First-principles data

r2SCAN molecular dynamics run on pristine Si(100) in the p(2×2) asymmetric-dimer structure, one impact of a neutral 25 eV Ar atom, incidence along the surface normal, impact parameter 1.79 Å with respect to first-layer Si and 0.84 Å with respect to Si at 1.4 Å depth, surface temperature 0 K, depth counted downward from the top host atom (remark: one trajectory, not a mean) finished: kinetic energy of the projectile (at 1.2 fs) = 24.99 eV, kinetic energy of the projectile (at 7.1 fs) = 24.89 eV, kinetic energy of the projectile (at 13 fs) = 24.44 eV, kinetic energy of the projectile (at 19.1 fs) = 23.07 eV, kinetic energy of the projectile (at 25.4 fs) = 20.19 eV, kinetic energy of the projectile (at 32.3 fs) = 15.92 eV
r2SCAN molecular dynamics run on bare W(100) slab, one impact of a neutral 25 eV He atom, incidence along the surface normal, impact parameter 0.77 Å with respect to first-layer W and 1.23 Å with respect to W at 1.5 Å depth, surface temperature 0 K, depth counted downward from the top host atom (remark: one trajectory, not a mean) finished: kinetic energy of the projectile (at 37.8 fs) = 21.59 eV
r2SCAN molecular dynamics run on bare Pt(111) slab, one impact of a neutral 6.8 eV Xe atom, approach at 45° from perpendicular, extrapolated incoming path passing two first-layer Pt atoms at 1.40 and 1.12 Å, target temperature 0 K, depth increasing inward from the highest host atom (remark: one trajectory, not a mean) finished: kinetic energy of the projectile (at 128.4 fs) = 3.43 eV, kinetic energy of the projectile (at 134.2 fs) = 3.21 eV, kinetic energy of the projectile (at 191.9 fs) = 3.77 eV, kinetic energy of the projectile (at 246.3 fs) = 3.94 eV, kinetic energy of the projectile (at 300.4 fs) = 3.89 eV, kinetic energy of the projectile (at 354.9 fs) = 3.85 eV
r2SCAN molecular dynamics run on bare (-111)-oriented monoclinic HfO2 surface, one impact of a neutral 15 eV Ar atom, incident along the normal, aimed at a point 0.1 Å from the highest atom, which is O, on a line that passes 0.10 Å from O at the top and 1.82 Å from Hf 0.9 Å below the top, slab at 0 K, depths below the host's highest atom, negative above it (remark: one trajectory, not a mean) finished: kinetic energy of the projectile (at 93.8 fs) = 1.28 eV, kinetic energy of the projectile (at 120.8 fs) = 1.29 eV